Compound	Space group	System	Functional	Calculated energy gap between occupied and unoccupied states [eV]
W3MoS5Se3	Pm	neutral Mo-on-Se antisite (Mo_Se) (next to 1 Mo and 2 W), 24-site supercell	DFT-PBEsol	0.000